Calculated properties

Task: estimate the PBE0 result for silver aluminum sulfide (P3m1, No. 156).
Answer: calculated direct band gap 3.667 eV
Experiment gives AgAlS2 (chalcopyrite, I-42d) a band gap of 3.13 eV.

Q: What does DFT (PBEsol) give for HfZrO₄ (I4₁/a, No. 88) (remark: without LO-TO splitting)?
A: The highest Γ-point phonon frequency is 699 cm⁻¹.

Q: What does DFT (PBEsol) give for HgMg₂SeTe₂ (P3m1, No. 156)?
A: The softest optical mode frequency at q = 0 (negative if unstable) is 23.99 cm⁻¹.

Q: What does HSE06 hybrid DFT give for a sheet of W2S3Se (on the lattice of Ti2S3Se)?
A: The calculated direct band gap is 1.751 eV.

Q: What does DFT-LDA give for a 2D sheet of VYS₆ (+4.8% biaxial strain in its plane)?
A: The density of electronic states g(E) within roughly 0.2 eV on either side of the Fermi level is 0.379 states/eV per atom, the near-E_F spin polarization is 64.43 % and the largest atomic spin magnetic moment is 0.654 μ_B.

Task: estimate the DFT (PBE) result for LiMg2Ga (Fm-3m).
Answer: bulk modulus B 40 GPa

Q: What does PET-OMat-S (machine-learned potential) give for Al₂GaBN₄ (Ama2, No. 40)?
A: The G_Hill is 146.7 GPa, the polycrystalline Young's modulus (Hill) is 358.8 GPa, the highest phonon frequency at q = 0 for the cell used in the calculation is 840.0 cm⁻¹ and the ΔE vs. I-4 order is 3.263 meV per atom.

Task: estimate the rVV10 result for VWS₂Te₂ (P3m1, No. 156).
Answer: net magnetic moment μ 0.12 μB per atom

Task: estimate the rigid-ion Morse (force field) result for Ba3ZrTi2O9 (Cmmm) (+1.6% uniaxial strain along [100]).
Answer: V/N 13.6 Å^3/atom

Task: estimate the DFT (PBE) result for V₄CP₂ (P-62m, No. 189).
Answer: density of electronic states g(E) within roughly 0.4 eV on either side of the Fermi level 0.664 states/eV per atom

Q: What does CHGNet 0.3.0 (machine-learned potential) give for SnZr₂HfO₈ (Amm2, No. 38) (+1% biaxial strain in the (010) plane)?
A: The V/N is 11.8 Å^3/atom.

Q: What does MEAM (force field) give for CoFe₅Mn₂ (Amm2, No. 38)?
A: The bulk modulus B is 172 GPa.